Relaxed structures from a DFT study of these cases:
- the reaction MoOF3* + H2 → MoHOF2* + HF on amorphous MoO3 with 4.1 OH per nm² (a model of molybdenum's native oxide), carrying the product of O-H* + MoOF4 → O-MoOF3* + HF
- the reaction MoOF3* + H2 → MoHF3(OH)* on amorphous MoO3 with 4.1 OH per nm² (a model of molybdenum's native oxide), carrying the product of O-H* + MoOF4 → O-MoOF3* + HF

They can include metastable forms and reference structures, such as a clean host or a free molecule. Learned potentials proposed many of the starting structures, and made any amorphous part.

A slab (F3H7Mo25O76), relaxed in r2SCAN+rVV10 with the first 43 atoms held:
111
Lattice="13 0 0 -6.5 11.2583 0 0 0 27.5" pbc="T T F"
O -2.15 4.494 6
O -0.95 9.185 7.228
O 8.567 1.091 7.396
Mo -2.117 4.834 7.626
O -1.539 6.527 7.747
O 6.435 5.624 7.984
O 9.152 5.327 8.115
O -0.499 4.086 8.322
O 10.257 3.019 8.43
O 5.812 8.746 8.506
O 2.169 2.164 8.592
O 3.189 4.625 8.637
Mo -1.074 8.255 8.609
O 0.763 7.199 8.722
Mo 8.962 1.84 8.828
O 2.924 8.847 8.979
O 7.749 3.328 9.081
Mo 7.602 5.463 9.164
O -2.623 8.65 9.317
O 4.824 2.537 9.488
Mo 2.947 3.269 9.6
O 0.022 9.267 9.84
O 9.829 0.616 9.915
O -0.38 1.605 9.936
O 7.693 7.056 9.885
Mo 1.635 8.255 9.87
Mo -0.29 3.282 9.985
O -5.095 9.765 10.029
O 7.378 1.193 10.089
Mo 6.277 8.704 10.109
O -2.503 11.09 10.23
Mo 6.331 2.698 10.397
O 1.331 3.843 10.587
O 6.424 4.612 10.554
O -1.199 6.78 10.633
O 5.244 7.024 10.683
O 5.21 9.742 10.908
Mo -3.538 9.984 10.949
O 9.081 5.018 10.977
O -1.529 3.874 11.064
O 2.178 7.141 11.236
O 3.85 4.557 11.278
O 2.118 9.838 11.312
O 3.049 2.061 11.418
Mo 9.002 0.255 11.62
O 9.069 2.451 11.702
Mo 4.915 5.758 11.889
O -2.732 8.572 11.967
O 5.975 2.465 12.054
Mo 9.686 4.036 12.267
Mo -1.512 7.226 12.267
O -4.105 10.898 12.342
O 7.092 8.24 12.374
O 10.289 0.206 12.679
O 7.496 0.498 12.835
O 0.163 7.743 12.758
O -2.112 5.717 12.921
O 0.838 1.951 12.98
Mo 2.765 1.689 13.088
O 6.128 5.127 13.109
O 3.911 6.662 13.07
Mo 1.94 7.06 13.21
O 4.531 0.79 13.521
O 11.115 3.052 13.485
O 8.639 4.4 13.614
O 1.468 5.568 13.821
O 3.221 3.104 13.868
Mo 6.24 1.133 13.982
Mo 7.058 8.357 14.103
Mo -0.518 2.193 14.214
O -1.879 7.951 14.418
O 2.197 8.164 14.499
O 6.627 2.816 14.611
O -4.551 9.244 14.721
O 5.626 9.205 14.662
O 11.987 0.642 14.882
O 2.171 0.719 14.91
Mo 6.784 4.691 14.901
O 7.205 6.712 14.856
H 2.797 9.433 15.105
O 6.504 0.153 15.312
O 3.273 10.267 15.427
O 0.11 3.142 15.479
O 5.376 4.898 15.763
H -0.717 4.603 15.899
H 8.603 6.78 15.917
O -2.488 10.237 15.914
Mo -2.379 8.336 16.037
O -1.44 5.245 16.08
O 8.051 4.595 16.201
F 4.485 2.079 16.338
O -3.508 6.719 16.32
Mo 4.864 10.407 16.267
Mo -4.29 10.847 16.251
O 10.24 2.884 16.473
O -6.006 10.612 16.574
Mo 9.964 4.561 16.755
O -1.069 8.064 17.03
H 10.751 1.43 17.091
O -3.95 9.084 17.324
O 4.931 9.089 17.293
O 11.017 0.521 17.416
O 2.752 0.716 17.624
H -4.667 8.529 17.651
F 6.347 1.366 17.855
Mo 4.513 1.307 18.038
O 9.977 4.742 18.42
F -1.752 11.017 18.998
O 4.208 2.513 19.125
H 0.612 5.393 22.753
H 0.169 4.861 23.02

A slab (F3H7Mo25O76), relaxed in r2SCAN+rVV10 with the first 43 atoms held:
111
Lattice="13 0 0 -6.5 11.2583 0 0 0 27.5" pbc="T T F"
O -2.15 4.494 6
O -0.95 9.185 7.228
O 8.567 1.091 7.396
Mo -2.117 4.834 7.626
O -1.539 6.527 7.747
O 6.435 5.624 7.984
O 9.152 5.327 8.115
O -0.499 4.086 8.322
O 10.257 3.019 8.43
O 5.812 8.746 8.506
O 2.169 2.164 8.592
O 3.189 4.625 8.637
Mo -1.074 8.255 8.609
O 0.763 7.199 8.722
Mo 8.962 1.84 8.828
O 2.924 8.847 8.979
O 7.749 3.328 9.081
Mo 7.602 5.463 9.164
O -2.623 8.65 9.317
O 4.824 2.537 9.488
Mo 2.947 3.269 9.6
O 0.022 9.267 9.84
O 9.829 0.616 9.915
O -0.38 1.605 9.936
O 7.693 7.056 9.885
Mo 1.635 8.255 9.87
Mo -0.29 3.282 9.985
O -5.095 9.765 10.029
O 7.378 1.193 10.089
Mo 6.277 8.704 10.109
O -2.503 11.09 10.23
Mo 6.331 2.698 10.397
O 1.331 3.843 10.587
O 6.424 4.612 10.554
O -1.199 6.78 10.633
O 5.244 7.024 10.683
O 5.21 9.742 10.908
Mo -3.538 9.984 10.949
O 9.081 5.018 10.977
O -1.529 3.874 11.064
O 2.178 7.141 11.236
O 3.85 4.557 11.278
O 2.118 9.838 11.312
O 3.049 2.061 11.418
Mo 9.001 0.255 11.62
O 9.069 2.451 11.702
Mo 4.914 5.758 11.889
O -2.732 8.572 11.967
O 5.975 2.466 12.054
Mo 9.686 4.036 12.267
Mo -1.512 7.226 12.267
O -4.105 10.898 12.342
O 7.091 8.241 12.374
O 10.289 0.206 12.679
O 7.496 0.497 12.837
O 0.163 7.743 12.757
O -2.112 5.717 12.921
O 0.838 1.951 12.979
Mo 2.765 1.689 13.088
O 6.129 5.128 13.108
O 3.911 6.663 13.07
Mo 1.94 7.061 13.21
O 4.532 0.792 13.521
O 11.115 3.052 13.484
O 8.639 4.401 13.614
O 1.468 5.57 13.823
O 3.22 3.105 13.866
Mo 6.24 1.134 13.983
Mo 7.058 8.357 14.103
Mo -0.518 2.193 14.214
O -1.878 7.951 14.417
O 2.198 8.166 14.498
O 6.629 2.817 14.61
O -4.551 9.244 14.721
O 5.626 9.205 14.663
O 11.988 0.642 14.883
O 2.172 0.721 14.911
Mo 6.786 4.693 14.9
O 7.206 6.712 14.856
H 2.799 9.434 15.106
O 6.503 0.157 15.315
O 3.275 10.267 15.43
O 0.111 3.143 15.477
O 5.378 4.9 15.764
H -0.717 4.605 15.895
H 8.603 6.782 15.918
O -2.487 10.236 15.912
Mo -2.377 8.336 16.036
O -1.44 5.246 16.075
O 8.053 4.596 16.201
F 4.478 2.089 16.33
O -3.507 6.721 16.321
Mo 4.867 10.407 16.268
Mo -4.287 10.848 16.25
O 10.242 2.884 16.472
O -6.004 10.613 16.574
Mo 9.966 4.562 16.753
O -1.067 8.066 17.029
H 10.754 1.431 17.092
O -3.947 9.086 17.324
O 4.934 9.09 17.295
O 11.02 0.522 17.417
O 2.755 0.718 17.623
H -4.664 8.532 17.652
F 6.343 1.404 17.852
Mo 4.509 1.327 18.034
O 9.982 4.744 18.419
F -1.747 11.044 19.004
O 4.196 2.536 19.115
H 0.595 4.253 23.337
H -0.021 4.66 23.271

A slab (F3H5Mo25O76), relaxed in r2SCAN+rVV10 with the first 43 atoms held:
109
Lattice="13 0 0 -6.5 11.2583 0 0 0 27.5" pbc="T T F"
O -2.15 4.494 6
O -0.95 9.185 7.228
O 8.567 1.091 7.396
Mo -2.117 4.834 7.626
O -1.539 6.527 7.747
O 6.435 5.624 7.984
O 9.152 5.327 8.115
O -0.499 4.086 8.322
O 10.257 3.019 8.43
O 5.812 8.746 8.506
O 2.169 2.164 8.592
O 3.189 4.625 8.637
Mo -1.074 8.255 8.609
O 0.763 7.199 8.722
Mo 8.962 1.84 8.828
O 2.924 8.847 8.979
O 7.749 3.328 9.081
Mo 7.602 5.463 9.164
O -2.623 8.65 9.317
O 4.824 2.537 9.488
Mo 2.947 3.269 9.6
O 0.022 9.267 9.84
O 9.829 0.616 9.915
O -0.38 1.605 9.936
O 7.693 7.056 9.885
Mo 1.635 8.255 9.87
Mo -0.29 3.282 9.985
O -5.095 9.765 10.029
O 7.378 1.193 10.089
Mo 6.277 8.704 10.109
O -2.503 11.09 10.23
Mo 6.331 2.698 10.397
O 1.331 3.843 10.587
O 6.424 4.612 10.554
O -1.199 6.78 10.633
O 5.244 7.024 10.683
O 5.21 9.742 10.908
Mo -3.538 9.984 10.949
O 9.081 5.018 10.977
O -1.529 3.874 11.064
O 2.178 7.141 11.236
O 3.85 4.557 11.278
O 2.118 9.838 11.312
O 3.049 2.061 11.417
Mo 9.002 0.255 11.62
O 9.07 2.451 11.702
Mo 4.914 5.758 11.889
O -2.732 8.572 11.967
O 5.975 2.465 12.054
Mo 9.686 4.036 12.267
Mo -1.512 7.226 12.267
O -4.105 10.898 12.342
O 7.091 8.242 12.373
O 10.289 0.206 12.679
O 7.497 0.497 12.837
O 0.163 7.743 12.757
O -2.112 5.716 12.921
O 0.838 1.951 12.98
Mo 2.765 1.69 13.088
O 6.129 5.128 13.108
O 3.911 6.663 13.07
Mo 1.94 7.061 13.21
O 4.532 0.792 13.521
O 11.115 3.052 13.485
O 8.638 4.401 13.614
O 1.468 5.57 13.823
O 3.22 3.106 13.866
Mo 6.241 1.134 13.983
Mo 7.059 8.357 14.102
Mo -0.518 2.193 14.214
O -1.879 7.95 14.417
O 2.197 8.167 14.498
O 6.629 2.817 14.61
O -4.55 9.245 14.72
O 5.627 9.204 14.663
O 11.988 0.642 14.883
O 2.172 0.721 14.911
Mo 6.787 4.693 14.9
O 7.208 6.712 14.856
H 2.799 9.433 15.106
O 6.503 0.157 15.315
O 3.276 10.266 15.43
O 0.111 3.142 15.478
O 5.379 4.9 15.763
H -0.716 4.604 15.896
H 8.604 6.781 15.917
O -2.487 10.236 15.911
Mo -2.377 8.335 16.036
O -1.439 5.245 16.077
O 8.054 4.595 16.201
Mo -4.287 10.847 16.25
F 4.479 2.088 16.33
O -3.506 6.72 16.321
Mo 4.867 10.407 16.269
O 10.243 2.884 16.473
O -6.003 10.612 16.574
Mo 9.966 4.561 16.755
O -1.067 8.065 17.029
H 10.755 1.43 17.092
O -3.947 9.086 17.324
O 4.935 9.089 17.295
O 11.021 0.522 17.418
O 2.755 0.716 17.624
H -4.663 8.531 17.652
F 6.342 1.406 17.852
Mo 4.509 1.328 18.035
O 9.981 4.743 18.42
F -1.748 11.045 19.005
O 4.196 2.538 19.114

A slab (F3H5Mo25O76), relaxed in r2SCAN+rVV10 with the first 43 atoms held:
109
Lattice="13 0 0 -6.5 11.2583 0 0 0 27.5" pbc="T T F"
O -2.15 4.494 6
O -0.95 9.185 7.228
O 8.567 1.091 7.396
Mo -2.117 4.834 7.626
O -1.539 6.527 7.747
O 6.435 5.624 7.984
O 9.152 5.327 8.115
O -0.499 4.086 8.322
O 10.257 3.019 8.43
O 5.812 8.746 8.506
O 2.169 2.164 8.592
O 3.189 4.625 8.637
Mo -1.074 8.255 8.609
O 0.763 7.199 8.722
Mo 8.962 1.84 8.828
O 2.924 8.847 8.979
O 7.749 3.328 9.081
Mo 7.602 5.463 9.164
O -2.623 8.65 9.317
O 4.824 2.537 9.488
Mo 2.947 3.269 9.6
O 0.022 9.267 9.84
O 9.829 0.616 9.915
O -0.38 1.605 9.936
O 7.693 7.056 9.885
Mo 1.635 8.255 9.87
Mo -0.29 3.282 9.985
O -5.095 9.765 10.029
O 7.378 1.193 10.089
Mo 6.277 8.704 10.109
O -2.503 11.09 10.23
Mo 6.331 2.698 10.397
O 1.331 3.843 10.587
O 6.424 4.612 10.554
O -1.199 6.78 10.633
O 5.244 7.024 10.683
O 5.21 9.742 10.908
Mo -3.538 9.984 10.949
O 9.081 5.018 10.977
O -1.529 3.874 11.064
O 2.178 7.141 11.236
O 3.85 4.557 11.278
O 2.118 9.838 11.312
O 3.05 2.062 11.42
Mo 9.001 0.255 11.62
O 9.07 2.451 11.701
Mo 4.915 5.757 11.889
O -2.732 8.572 11.967
O 5.974 2.465 12.054
Mo 9.686 4.036 12.267
Mo -1.512 7.226 12.267
O -4.105 10.898 12.342
O 7.092 8.24 12.372
O 10.289 0.207 12.679
O 7.495 0.498 12.832
O 0.163 7.742 12.758
O -2.114 5.718 12.922
O 0.838 1.951 12.979
Mo 2.765 1.688 13.089
O 6.128 5.126 13.108
O 3.911 6.662 13.07
Mo 1.94 7.057 13.21
O 4.531 0.79 13.524
O 11.116 3.053 13.484
O 8.638 4.4 13.614
O 1.467 5.564 13.818
O 3.221 3.102 13.873
Mo 6.241 1.131 13.982
Mo 7.057 8.356 14.101
Mo -0.518 2.192 14.213
O -1.879 7.957 14.419
O 2.195 8.159 14.502
O 6.629 2.814 14.612
O -4.552 9.245 14.72
O 5.624 9.202 14.66
O 11.985 0.64 14.879
O 2.166 0.719 14.912
Mo 6.787 4.691 14.899
O 7.206 6.711 14.855
H 2.793 9.431 15.101
O 6.509 0.147 15.308
O 3.269 10.267 15.418
O 0.11 3.139 15.478
O 5.378 4.898 15.762
H -0.715 4.605 15.892
H 8.604 6.78 15.913
O -2.49 10.24 15.923
Mo -2.38 8.338 16.038
O -1.44 5.246 16.069
O 8.053 4.595 16.202
O -3.507 6.72 16.317
Mo 4.858 10.406 16.262
Mo -4.297 10.845 16.251
F 4.51 2.058 16.362
O 10.242 2.885 16.47
O -6.013 10.609 16.571
Mo 9.967 4.563 16.75
O -1.071 8.065 17.032
H 10.748 1.43 17.086
O -3.956 9.082 17.322
O 4.921 9.088 17.289
O 11.011 0.521 17.411
O 2.74 0.711 17.628
H -4.672 8.524 17.647
F 6.346 1.276 17.88
Mo 4.511 1.263 18.052
O 9.986 4.745 18.415
F -1.804 10.963 19.01
O 4.234 2.468 19.148

A slab (F2H6Mo25O76), relaxed in r2SCAN+rVV10 with the first 43 atoms held:
109
Lattice="13 0 0 -6.5 11.2583 0 0 0 27.5" pbc="T T F"
O -2.15 4.494 6
O -0.95 9.185 7.228
O 8.567 1.091 7.396
Mo -2.117 4.834 7.626
O -1.539 6.527 7.747
O 6.435 5.624 7.984
O 9.152 5.327 8.115
O -0.499 4.086 8.322
O 10.257 3.019 8.43
O 5.812 8.746 8.506
O 2.169 2.164 8.592
O 3.189 4.625 8.637
Mo -1.074 8.255 8.609
O 0.763 7.199 8.722
Mo 8.962 1.84 8.828
O 2.924 8.847 8.979
O 7.749 3.328 9.081
Mo 7.602 5.463 9.164
O -2.623 8.65 9.317
O 4.824 2.537 9.488
Mo 2.947 3.269 9.6
O 0.022 9.267 9.84
O 9.829 0.616 9.915
O -0.38 1.605 9.936
O 7.693 7.056 9.885
Mo 1.635 8.255 9.87
Mo -0.29 3.282 9.985
O -5.095 9.765 10.029
O 7.378 1.193 10.089
Mo 6.277 8.704 10.109
O -2.503 11.09 10.23
Mo 6.331 2.698 10.397
O 1.331 3.843 10.587
O 6.424 4.612 10.554
O -1.199 6.78 10.633
O 5.244 7.024 10.683
O 5.21 9.742 10.908
Mo -3.538 9.984 10.949
O 9.081 5.018 10.977
O -1.529 3.874 11.064
O 2.178 7.141 11.236
O 3.85 4.557 11.278
O 2.118 9.838 11.312
O 3.046 2.059 11.411
Mo 9.007 0.252 11.622
O 9.1 2.449 11.711
Mo 4.916 5.755 11.886
O -2.722 8.586 11.968
O 5.984 2.464 12.057
Mo 9.691 4.042 12.271
Mo -1.51 7.237 12.264
O 7.12 8.245 12.341
O -4.11 10.907 12.334
O 10.304 0.196 12.666
O 0.165 7.73 12.769
O 7.515 0.505 12.852
O -2.137 5.747 12.932
O 0.831 2.017 12.957
Mo 2.754 1.688 13.082
O 6.123 5.119 13.109
O 3.911 6.656 13.071
Mo 1.94 7.03 13.211
O 4.532 0.787 13.531
O 11.153 3.122 13.536
O 8.626 4.381 13.611
O 1.464 5.529 13.799
O 3.254 3.087 13.867
Mo 6.239 1.138 13.983
Mo 7.074 8.353 14.073
Mo -0.493 2.215 14.23
O -1.886 8.036 14.43
O 2.187 8.113 14.518
O 6.556 2.827 14.64
O 5.632 9.196 14.625
O -4.534 9.209 14.709
O 2.092 0.713 14.834
O 11.962 0.659 14.807
O 7.215 6.706 14.826
Mo 6.776 4.706 14.906
H 2.809 9.419 15.054
O 6.492 0.191 15.338
O 3.288 10.257 15.346
O 0.178 3.052 15.575
O 5.381 4.95 15.779
H -0.696 4.671 15.928
H 8.591 6.815 15.885
O -2.572 10.342 15.935
O -1.448 5.292 16.006
Mo -2.443 8.424 16.026
O 8.063 4.613 16.193
Mo 4.866 10.383 16.226
O -3.529 6.784 16.315
Mo -4.336 10.946 16.267
O 10.259 2.93 16.502
O -6.069 10.595 16.501
Mo 9.976 4.612 16.741
F 2.732 3.515 16.768
H 10.735 1.43 17.047
O -1.154 8.163 17.05
O 4.866 9.071 17.261
O -4.013 9.189 17.341
O 10.984 0.512 17.352
O 2.362 0.994 17.526
H -4.756 8.65 17.636
H 0.268 1.733 17.981
Mo 1.642 2.727 18.033
F 0.359 4.04 18.133
O 10.012 4.827 18.401
O 2.186 2.706 19.597

A slab (F3H7Mo25O76), relaxed in r2SCAN+rVV10 with the first 43 atoms held:
111
Lattice="13 0 0 -6.5 11.2583 0 0 0 27.5" pbc="T T F"
O -2.15 4.494 6
O -0.95 9.185 7.228
O 8.567 1.091 7.396
Mo -2.117 4.834 7.626
O -1.539 6.527 7.747
O 6.435 5.624 7.984
O 9.152 5.327 8.115
O -0.499 4.086 8.322
O 10.257 3.019 8.43
O 5.812 8.746 8.506
O 2.169 2.164 8.592
O 3.189 4.625 8.637
Mo -1.074 8.255 8.609
O 0.763 7.199 8.722
Mo 8.962 1.84 8.828
O 2.924 8.847 8.979
O 7.749 3.328 9.081
Mo 7.602 5.463 9.164
O -2.623 8.65 9.317
O 4.824 2.537 9.488
Mo 2.947 3.269 9.6
O 0.022 9.267 9.84
O 9.829 0.616 9.915
O -0.38 1.605 9.936
O 7.693 7.056 9.885
Mo 1.635 8.255 9.87
Mo -0.29 3.282 9.985
O -5.095 9.765 10.029
O 7.378 1.193 10.089
Mo 6.277 8.704 10.109
O -2.503 11.09 10.23
Mo 6.331 2.698 10.397
O 1.331 3.843 10.587
O 6.424 4.612 10.554
O -1.199 6.78 10.633
O 5.244 7.024 10.683
O 5.21 9.742 10.908
Mo -3.538 9.984 10.949
O 9.081 5.018 10.977
O -1.529 3.874 11.064
O 2.178 7.141 11.236
O 3.85 4.557 11.278
O 2.118 9.838 11.312
O 3.049 2.061 11.419
Mo 9.001 0.255 11.62
O 9.069 2.45 11.7
Mo 4.914 5.758 11.889
O -2.732 8.572 11.967
O 5.975 2.465 12.054
Mo 9.686 4.035 12.266
Mo -1.512 7.226 12.267
O -4.105 10.898 12.342
O 7.091 8.241 12.373
O 10.289 0.207 12.679
O 7.496 0.497 12.835
O 0.163 7.742 12.758
O -2.113 5.717 12.922
O 0.838 1.951 12.979
Mo 2.765 1.689 13.089
O 6.128 5.127 13.11
O 3.911 6.662 13.07
Mo 1.94 7.059 13.21
O 4.531 0.79 13.522
O 11.115 3.052 13.484
O 8.638 4.399 13.613
O 1.468 5.567 13.821
O 3.221 3.103 13.87
Mo 6.24 1.132 13.983
Mo 7.056 8.358 14.102
Mo -0.518 2.193 14.213
O -1.878 7.955 14.418
O 2.196 8.163 14.5
O 6.629 2.815 14.611
O -4.552 9.245 14.72
O 5.623 9.205 14.66
O 11.986 0.642 14.881
O 2.168 0.721 14.912
Mo 6.787 4.691 14.901
O 7.204 6.713 14.856
H 2.794 9.433 15.103
O 6.505 0.152 15.312
O 3.27 10.267 15.424
O 0.111 3.142 15.477
O 5.381 4.897 15.768
H -0.711 4.607 15.893
H 8.605 6.782 15.913
O -2.49 10.24 15.916
Mo -2.378 8.339 16.036
O -1.433 5.25 16.075
O 8.057 4.596 16.2
Mo -4.294 10.846 16.25
F 4.49 2.071 16.348
O -3.506 6.722 16.317
Mo 4.86 10.408 16.265
O 10.246 2.888 16.47
O -6.01 10.61 16.571
Mo 9.972 4.566 16.751
O -1.069 8.069 17.03
H 10.75 1.432 17.088
O -3.952 9.084 17.322
O 4.926 9.09 17.291
O 11.014 0.523 17.413
O 2.742 0.711 17.629
H -4.668 8.528 17.648
F 6.339 1.335 17.865
Mo 4.505 1.293 18.045
O 9.985 4.747 18.416
F -1.784 11.003 19.012
O 4.214 2.503 19.132
H 7.94 2.918 23.44
H 7.479 2.535 23.877

A slab (F3H7Mo25O76), relaxed in r2SCAN+rVV10 with the first 43 atoms held:
111
Lattice="13 0 0 -6.5 11.2583 0 0 0 27.5" pbc="T T F"
O -2.15 4.494 6
O -0.95 9.185 7.228
O 8.567 1.091 7.396
Mo -2.117 4.834 7.626
O -1.539 6.527 7.747
O 6.435 5.624 7.984
O 9.152 5.327 8.115
O -0.499 4.086 8.322
O 10.257 3.019 8.43
O 5.812 8.746 8.506
O 2.169 2.164 8.592
O 3.189 4.625 8.637
Mo -1.074 8.255 8.609
O 0.763 7.199 8.722
Mo 8.962 1.84 8.828
O 2.924 8.847 8.979
O 7.749 3.328 9.081
Mo 7.602 5.463 9.164
O -2.623 8.65 9.317
O 4.824 2.537 9.488
Mo 2.947 3.269 9.6
O 0.022 9.267 9.84
O 9.829 0.616 9.915
O -0.38 1.605 9.936
O 7.693 7.056 9.885
Mo 1.635 8.255 9.87
Mo -0.29 3.282 9.985
O -5.095 9.765 10.029
O 7.378 1.193 10.089
Mo 6.277 8.704 10.109
O -2.503 11.09 10.23
Mo 6.331 2.698 10.397
O 1.331 3.843 10.587
O 6.424 4.612 10.554
O -1.199 6.78 10.633
O 5.244 7.024 10.683
O 5.21 9.742 10.908
Mo -3.538 9.984 10.949
O 9.081 5.018 10.977
O -1.529 3.874 11.064
O 2.178 7.141 11.236
O 3.85 4.557 11.278
O 2.118 9.838 11.312
O 3.049 2.06 11.418
Mo 9.001 0.255 11.62
O 9.07 2.45 11.701
Mo 4.914 5.758 11.889
O -2.732 8.572 11.967
O 5.975 2.466 12.054
Mo 9.686 4.036 12.267
Mo -1.512 7.226 12.267
O -4.105 10.898 12.342
O 7.09 8.241 12.374
O 10.288 0.206 12.68
O 7.496 0.497 12.837
O 0.163 7.744 12.758
O -2.112 5.716 12.921
O 0.837 1.951 12.98
Mo 2.765 1.689 13.088
O 6.127 5.127 13.11
O 3.911 6.663 13.07
Mo 1.94 7.062 13.21
O 4.531 0.792 13.522
O 11.115 3.052 13.485
O 8.639 4.401 13.614
O 1.468 5.571 13.824
O 3.22 3.105 13.867
Mo 6.24 1.133 13.983
Mo 7.056 8.358 14.103
Mo -0.518 2.194 14.214
O -1.879 7.951 14.418
O 2.198 8.168 14.497
O 6.628 2.817 14.611
O -4.552 9.245 14.721
O 5.625 9.206 14.663
O 11.988 0.643 14.884
O 2.171 0.721 14.911
Mo 6.784 4.693 14.901
O 7.204 6.713 14.858
H 2.798 9.435 15.107
O 6.502 0.156 15.315
O 3.274 10.268 15.43
O 0.111 3.144 15.478
O 5.379 4.9 15.769
H -0.717 4.605 15.897
H 8.603 6.781 15.917
O -2.488 10.237 15.912
Mo -2.378 8.336 16.036
O -1.44 5.246 16.079
O 8.053 4.595 16.201
F 4.479 2.087 16.33
O -3.508 6.721 16.321
Mo 4.866 10.408 16.269
Mo -4.288 10.848 16.25
O 10.243 2.885 16.475
O -6.005 10.613 16.574
Mo 9.965 4.563 16.755
O -1.069 8.066 17.029
H 10.755 1.431 17.094
O -3.948 9.086 17.324
O 4.933 9.09 17.295
O 11.02 0.523 17.419
O 2.753 0.717 17.624
H -4.665 8.531 17.652
F 6.341 1.402 17.853
Mo 4.507 1.327 18.035
O 9.979 4.745 18.42
F -1.752 11.045 19.008
O 4.196 2.539 19.114
H -0.198 2.133 22.516
H 0.311 1.69 22.822

A slab (F3H5Mo25O76), relaxed in r2SCAN+rVV10 with the first 43 atoms held:
109
Lattice="13 0 0 -6.5 11.2583 0 0 0 27.5" pbc="T T F"
O -2.15 4.494 6
O -0.95 9.185 7.228
O 8.567 1.091 7.396
Mo -2.117 4.834 7.626
O -1.539 6.527 7.747
O 6.435 5.624 7.984
O 9.152 5.327 8.115
O -0.499 4.086 8.322
O 10.257 3.019 8.43
O 5.812 8.746 8.506
O 2.169 2.164 8.592
O 3.189 4.625 8.637
Mo -1.074 8.255 8.609
O 0.763 7.199 8.722
Mo 8.962 1.84 8.828
O 2.924 8.847 8.979
O 7.749 3.328 9.081
Mo 7.602 5.463 9.164
O -2.623 8.65 9.317
O 4.824 2.537 9.488
Mo 2.947 3.269 9.6
O 0.022 9.267 9.84
O 9.829 0.616 9.915
O -0.38 1.605 9.936
O 7.693 7.056 9.885
Mo 1.635 8.255 9.87
Mo -0.29 3.282 9.985
O -5.095 9.765 10.029
O 7.378 1.193 10.089
Mo 6.277 8.704 10.109
O -2.503 11.09 10.23
Mo 6.331 2.698 10.397
O 1.331 3.843 10.587
O 6.424 4.612 10.554
O -1.199 6.78 10.633
O 5.244 7.024 10.683
O 5.21 9.742 10.908
Mo -3.538 9.984 10.949
O 9.081 5.018 10.977
O -1.529 3.874 11.064
O 2.178 7.141 11.236
O 3.85 4.557 11.278
O 2.118 9.838 11.312
O 3.054 2.059 11.412
Mo 8.998 0.256 11.623
O 9.077 2.449 11.698
Mo 4.915 5.758 11.889
O -2.729 8.576 11.965
O 5.978 2.466 12.056
Mo 9.688 4.035 12.265
Mo -1.51 7.228 12.266
O -4.104 10.898 12.344
O 7.104 8.251 12.359
O 10.29 0.206 12.677
O 0.163 7.742 12.757
O 7.5 0.503 12.851
O 0.817 1.926 12.939
O -2.119 5.724 12.925
Mo 2.747 1.682 13.075
O 6.124 5.13 13.114
O 3.91 6.662 13.07
Mo 1.943 7.062 13.213
O 4.52 0.815 13.541
O 11.12 3.065 13.496
O 8.632 4.391 13.607
O 1.466 5.575 13.833
O 3.157 3.107 13.867
Mo 6.235 1.148 13.991
Mo 7.075 8.357 14.091
Mo -0.509 2.189 14.2
O -1.875 7.976 14.413
O 2.199 8.174 14.494
O 6.589 2.835 14.626
O -4.536 9.232 14.711
O 5.639 9.194 14.663
O 7.242 6.709 14.839
O 2.136 0.725 14.9
O 11.99 0.651 14.881
Mo 6.8 4.708 14.906
H 2.824 9.442 15.104
O 6.491 0.199 15.342
O 0.177 3.128 15.449
O 3.306 10.267 15.432
O 5.409 4.95 15.789
H -0.678 4.626 15.883
H 8.623 6.786 15.896
O -2.523 10.27 15.895
Mo -2.39 8.366 16.023
O -1.409 5.258 16.058
O 8.087 4.595 16.189
O -3.495 6.743 16.32
Mo 4.898 10.387 16.279
Mo -4.281 10.884 16.27
F 4.193 2.397 16.4
O 10.283 2.895 16.487
O -6.007 10.58 16.553
Mo 10 4.573 16.747
F 2.675 4.37 16.845
O -1.081 8.111 17.021
H 10.806 1.419 17.105
O -3.947 9.127 17.337
O 4.93 9.069 17.306
O 11.055 0.508 17.427
O 2.573 0.861 17.605
Mo 2.864 2.743 17.665
H -4.676 8.582 17.655
F 1.111 2.894 18.213
O 10.014 4.773 18.41
O 3.725 3.006 19.05
